{"compound": "Au4Hg2Tl", "space_group": "R-3m", "method": "DFT (PBEsol)", "constant-volume pressure rise per kelvin at 300 K from DFT-PBEsol [MPa/K]": 5.78}
{"compound": "YThSbP", "space_group": "R3m", "method": "DFT (PBEsol)", "constant-volume pressure rise per kelvin at 300 K from DFT-PBEsol [MPa/K]": 2.16, "PBEsol magnitude of the thermal pressure coefficient αK_T at T = 300 K [MPa/K]": 2.16}
{"compound": "PrBr", "space_group": "P63/mmc", "method": "DFT (PBEsol)", "constant-volume pressure rise per kelvin at 300 K from DFT-PBEsol [MPa/K]": 3.28, "(∂T/∂P)_S at 300 K from PBEsol [K/GPa]": 13.1}
{"compound": "Li4Ni3Zn3", "space_group": "R3m", "method": "DFT (PBEsol)", "constant-volume pressure rise per kelvin at 300 K from DFT-PBEsol [MPa/K]": 4.74}
{"compound": "LiHo2In", "space_group": "Fm-3m", "method": "DFT (PBEsol)", "constant-volume pressure rise per kelvin at 300 K from DFT-PBEsol [MPa/K]": 1.83, "PBEsol magnitude of the thermal pressure coefficient αK_T at T = 300 K [MPa/K]": 1.83}
{"compound": "Nb4WSnC4", "space_group": "P-6m2", "method": "DFT (PBEsol)", "constant-volume pressure rise per kelvin at 300 K from DFT-PBEsol [MPa/K]": 3.99, "absolute value of the mean linear thermal expansion coefficient at 300 K (PBEsol) [ppm/K]": 5.4}
{"compound": "PaScOs2", "space_group": "Fm-3m", "method": "DFT (PBEsol)", "constant-volume pressure rise per kelvin at 300 K from DFT-PBEsol [MPa/K]": 3.88, "absolute value of the mean linear thermal expansion coefficient at 300 K (PBEsol) [ppm/K]": 7.0}
{"compound": "TmHg", "space_group": "Pm-3m", "method": "DFT (PBEsol)", "constant-volume pressure rise per kelvin at 300 K from DFT-PBEsol [MPa/K]": 3.03, "(∂T/∂P)_S at 300 K from PBEsol [K/GPa]": 6.4}